Simulation summary

Calculations on MnCd2I5Cl in Cm, No. 8 (under uniaxial strain of +3% in the [100] direction, other dimensions fixed) with PBEsol+DMFT yield a maximum dynamically screened moment of a d shell in the paramagnetic state of 4.873 Bohr magnetons and a largest instantaneous d-electron local moment of 4.886 Bohr magnetons.
Calculations on CoNiB in Fmmm with PBEsol+DMFT yield a maximum dynamically screened moment of a d shell in the paramagnetic state of 0.353 Bohr magnetons, a largest instantaneous d-electron local moment of 1.483 Bohr magnetons and a QP mass enhancement of 1.610.
With PBEsol+DMFT, we obtain for Ga3RuMn2 in P4/mmm, No. 123 a maximum dynamically screened moment of a d shell in the paramagnetic state of 3.045 Bohr magnetons and a largest instantaneous d-electron local moment of 3.310 Bohr magnetons.
With PBEsol+DMFT, we obtain for Co2ZrBa in P4/mmm, No. 123 a maximum dynamically screened moment of a d shell in the paramagnetic state of 0.540 Bohr magnetons, a largest instantaneous d-electron local moment of 1.484 Bohr magnetons and a QP mass enhancement of 2.030.
Calculations on Ti2GaC in R-3m with PBEsol+DMFT yield a maximum dynamically screened moment of a d shell in the paramagnetic state of 0.000 Bohr magnetons, a largest instantaneous d-electron local moment of 1.546 Bohr magnetons and a QP mass enhancement of 1.099.
Calculations on V2TaC2 in R-3m, No. 166 with PBEsol+DMFT yield a maximum dynamically screened moment of a d shell in the paramagnetic state of 0.155 Bohr magnetons, a largest instantaneous d-electron local moment of 1.778 Bohr magnetons and a QP mass enhancement of 1.206.
With PBEsol+DMFT, we obtain for SnPdF6 in R-3, No. 148 (ε_biax = -0.75% in the (0001) plane) a maximum dynamically screened moment of a d shell in the paramagnetic state of 1.848 Bohr magnetons and a largest instantaneous d-electron local moment of 1.887 Bohr magnetons.
With PBEsol+DMFT, we obtain for NiYLiSi in F-43m, No. 216 a maximum dynamically screened moment of a d shell in the paramagnetic state of 0.000 Bohr magnetons and a largest instantaneous d-electron local moment of 0.999 Bohr magnetons.